DFT results

Calculations on gaseous ZnEt(OtBu) (name: (tert-butoxo)(ethyl)zinc) with B2GP-PLYP-D3(BJ)//ωB97X-D3(BJ) (remark: not checked against measurements) yield a vertical ionisation energy (VIE) of 9.15 eV and an adiabatic IE of 8.72 eV.
Calculations on gaseous Ge(tBu)Cl3 (name: (tert-butyl)trichlorogermane) with PBE0-D3(BJ)//ωB97X-D3(BJ) (remark: not checked against measurements) yield a vertical ionisation energy (VIE) of 10.10 eV, an adiabatic IE of 9.27 eV, an electron affinity (adiabatic) of 1.24 eV and an E(neutral) − E(anion) at the anion's equilibrium geometry of 2.85 eV.
With B2GP-PLYP-D3(BJ)//ωB97X-D3(BJ), we obtain for gaseous HfCl2(NH2) (name: amidodichlorohafnium) (remark: not checked against measurements) a vertical ionisation energy (VIE) of 7.28 eV, an adiabatic IE of 7.08 eV, a vertical electron affinity EA_v of 0.86 eV, an electron affinity (adiabatic) of 0.98 eV and an E(neutral) − E(anion) at the anion's equilibrium geometry of 1.19 eV.
Calculations on gaseous TiCl3(NH3) (name: amminetrichlorotitanium) with ωB97M-V//ωB97X-D3(BJ) (remark: not checked against measurements; unsure, as CCSD(T) disagrees) yield a vertical ionisation energy (VIE) of 8.02 eV and an adiabatic IE of 7.61 eV.
With B2GP-PLYP-D3(BJ)//ωB97X-D3(BJ), we obtain for gaseous MgCl(NHMe) (name: chloro(methylamido)magnesium) (remark: not checked against measurements) a vertical ionisation energy (VIE) of 8.37 eV, an adiabatic IE of 8.08 eV, a vertical electron affinity EA_v of 0.11 eV, an electron affinity (adiabatic) of 0.67 eV and an E(neutral) − E(anion) at the anion's equilibrium geometry of 1.35 eV.
Calculations on gaseous HfH(NMe2)2 (name: bis(dimethylamido)hydridohafnium) with PBE0-D3(BJ)//ωB97X-D3(BJ) (remark: not checked against measurements) yield a vertical ionisation energy (VIE) of 5.91 eV, an adiabatic IE of 5.72 eV, an electron affinity (adiabatic) of -0.02 eV and an E(neutral) − E(anion) at the anion's equilibrium geometry of 0.19 eV.
Calculations on gaseous YOF (name: fluorooxoyttrium) with B2GP-PLYP-D3(BJ)//ωB97X-D3(BJ) (remark: not checked against measurements) yield a vertical ionisation energy (VIE) of 9.24 eV, an adiabatic IE of 8.66 eV, a vertical electron affinity EA_v of 1.15 eV, an electron affinity (adiabatic) of 1.24 eV and an E(neutral) − E(anion) at the anion's equilibrium geometry of 1.27 eV.
With B2GP-PLYP-D3(BJ)//ωB97X-D3(BJ), we obtain for gaseous Mg(OAc)2 (name: bis(acetato)magnesium) (remark: not checked against measurements) a vertical ionisation energy (VIE) of 10.75 eV and an AIE (cation rearranges) of 10.00 eV.